Calculated properties

- clean Mo(110) surface, intact adsorbed Zr(NMe2)4, surface coverage 0.89 nm⁻²: r2SCAN on r2SCAN+rVV10 geometries work function with the adsorbate 3.00 eV
- phosphosilicate glass (P/Si molar ratio 0.125, simulated as Si₃₂P₄O₇₄), reaction P=O + HF → P(F)-OH of one molecule with one P=O bond, at one 1.46 Å bond picked as typical, with the attacked P bonded to 4 O, and the double bond's O to 1 P: transition-state theory on r2SCAN+rVV10 (remark: not checked against measurements; the glass is a bond-switching model; no tunnelling or back reaction) log10 of the prefactor in s⁻¹ (including the zero-point term, 25 °C) 12.4, log10 of the rate constant in s⁻¹ (once the molecule is beside the bond, 400 °C) 3.6, log10 of the rate per bond in s⁻¹ (in equilibrium with the gas at 1 bar, 400 °C) 1.1, log10 of the prefactor in s⁻¹ (including the zero-point term, 400 °C) 12.2, log10 of the rate constant in s⁻¹ (once the molecule is beside the bond, 900 °C) 7.2, log10 of the rate per bond in s⁻¹ (in equilibrium with the gas at 1 bar, 900 °C) 3.0
- ferroelectric orthorhombic HfO₂, V_O-V_Hf associate, charge -1, spin 1/2, on the O site with 3 Hf at a mean 2.10 Å, about C1 symmetry, nucleus: Hf with 8 O at 2.05 to 2.71 Å, 2.71 Å from the atom with the most spin: HSE06 (remark: this charge is never the stable one; the electron may be partly the host's own) net spin on the atom (in its Voronoi cell) -0.008 electrons, net p spin on the atom (in its PAW sphere) -0.001 electrons, net d spin on the atom (in its PAW sphere) -0.007 electrons
- cubic Pt (Fm3̄m), unsupported (111) film with a thickness of 1.36 nm, made, 6 atomic layers thick, [101̄] transport direction, T = 300 K: RPBE on rescaled PBEsol geometries (remark: not checked against measurements) ballistic conductance per width (Fermi level shifted by -0.2 eV) 33.4 G₀/nm, ballistic conductance per width (Fermi level shifted by -0.1 eV) 33.6 G₀/nm, ballistic conductance per width (Fermi level shifted by +0.1 eV) 27.3 G₀/nm, ballistic conductance per width (Fermi level shifted by +0.2 eV) 22.4 G₀/nm
- α-cristobalite SiO₂(101) surface with 4.9 single silanol groups per nm², band of the torsion of OH bonded to Si (2 modes per cell) at the reacting site after the step O-H* + Hf(OMe)4 → O-Hf(OMe)3* + MeOH, cell area 1.6 nm²: r2SCAN+rVV10 (remark: not checked against measurements; the product may have lower forms) infrared intensity (per cell, field normal to the surface) 15 km/mol
- a-InGaZnO₄ at a low density of 5.24 g/cm³, H atom (of a hydroxyl; nearest O at 0.993 and 1.75 Å; its O has Ga at 1.88 Å (which has 4 O), In at 2.15 Å (5 O)) at an O vacancy holding two H (charge +2; as one H on metal and a hydroxyl; the missing O was bonded to 2 In and 2 Zn; nearest metals Zn at 1.9 Å, Zn at 2.0 Å, In at 2.3 Å, In at 2.7 Å and Ga at 3.5 Å): r²SCAN (remark: such values missed their lab check, which had only other elements; a learned potential made the glass) quadrupole coupling C_Q of ²H 0.211 MHz, field-gradient asymmetry η 0.13
- rhombohedral Pb₂ZrTiO₆ (R3m), Asᵢ defect: HSE06 (remark: a lower state may be missing; a charge may not be stable; the host's gap is unsure; this method missed its lab check) transition level above valence band (+3/+2) 2.40 eV, transition level below conduction band (+3/+2) 1.53 eV, transition level above valence band (+2/+1) 2.54 eV, transition level below conduction band (+2/+1) 1.39 eV
- α-Al₂O₃ (R3̄c), N_O-C_Al associate, charge 0, C1 symmetry, local vibrational mode: the highest of 3, shared by the defect's C and N: r²SCAN (remark: its lab check passed, but had no case like this) isotope shift of the harmonic wavenumber (¹⁵N in place of ¹⁴N at the defect's N) -17.0 cm-1, isotope shift of the harmonic wavenumber (¹³C in place of ¹²C at the defect's C) -36.8 cm-1
- cubic RuSi (Pm3̄m), unsupported (111) film with a thickness of 1.77 nm, made, 21-atomic-layer slab with two Si-terminated surfaces: PBEsol on rescaled r2SCAN geometries (remark: this method missed its lab check on elements' work functions) work function 4.99 eV
- surface reaction CH₂CHCCH₂O(ads) + O(ads) → CHCHCCH₂O(ads) + OH(ads) on Ru(101̄1): harmonic transition-state theory on optB88-vdW//rev-vdW-DF2 (remark: the same calculation in rev-vdW-DF2 missed its lab check on barriers) log10 of the forward rate constant in s⁻¹ (200 °C, per site at unit coverages) 0.8, log10 of the forward rate constant in s⁻¹ (300 °C, per site at unit coverages) 3.0, log10 of the forward rate constant in s⁻¹ (400 °C, per site at unit coverages) 4.6, log10 of the backward rate constant in s⁻¹ (300 °C, per site at unit coverages) 5.5
- non-crystalline In–Ga–Zn oxide with [In]:[Ga]:[Zn] = 5:1:3, O atom (neighbours Zn at 1.84 Å (which has 3 O), Zn at 2.01 Å (5 O), In at 2.18 Å (6 O), In at 2.22 Å (6 O); 3.13 Å from the defect) at an O vacancy (charge +2; the missing O was bonded to 1 Ga and 2 Zn; nearest metals Zn at 2.4 Å, Zn at 2.5 Å, Ga at 2.7 Å, In at 2.9 Å and Ga at 3.4 Å): r2SCAN ΔSCF (remark: not checked against measurements; a learned potential made the glass; without the cell's charged background, about 0.2 eV higher per unit of positive charge) core-level O 1s binding-energy shift (relative to its element's mean in the defect-free film) 0.24 eV
- gas-phase reaction MoHCp(CO)3 → MoH(CO)3 + Cp: RPBE//PBE0-D3(BJ) (remark: not checked against measurements) reaction enthalpy at 298 K 402.2 kJ/mol
- the gas-phase dissociative electron attachment e⁻ + MoOF3 → MoF3 + O⁻: B2GP-PLYP-D3(BJ)//ωB97X-D3(BJ) (remark: not checked against measurements) thermochemical threshold energy at 0 K 4.81 eV
- CH₄ adsorbed on silicon (100)-(2×1) with one NH₂ and one H on every dimer, the NH₂ groups lined up on the same side of the row, undissociated, 0.85 molecules/nm²: r2SCAN+rVV10 net Bader charge on the adsorbate -0.01 e, vacuum level shift on adsorption -0.03 eV
- bixbyite In2O3 (Ia-3), N on O's site, charge 0, spin 1/2, about C1 symmetry, nucleus: In with 5 O at 2.14 to 2.27 Å and 1 N at 2.18 Å, 2.18 Å from the atom with the most spin: r2SCAN on HSE06 geometries (remark: the isotropic part lacks core polarization) isotropic ¹¹⁵In hyperfine coupling a -160 MHz, axial ¹¹⁵In hyperfine coupling b (A∥ = a + 2b) -3.82 MHz
- the gas-phase reaction MoOCl4 + B(OH)(OSiH3)2 → MoO(OB(OSiH3)2)Cl3 + HCl, second reactant: a molecular model of boron's hydroxyl; surface modeled: silica: ωB97M-V//ωB97X-D3(BJ) (remark: not checked against measurements) activation enthalpy at 298 K (from separated reactants, singlet path) 23.3 kJ/mol